First-principles data

r2SCAN-D4//ωB97X-D3(BJ) run on reactant complex of the gas-phase abstraction Ir(MeCp)(cod) + OH → Ir(cyclo[CH2CH2CHCHCH2CHCHCH])(MeCp) + H2O, doublet; cod: 1,5-cyclooctadiene (remark: not checked against measurements) finished: enthalpy at 298 K relative to the separated reactants = -92.8 kJ/mol